DFT results

- YCu$_2$(100) (Imma), 4.2 Å film: LDA electronic density of states near the Fermi level (within about 0.2 eV) 0.841 states/eV per atom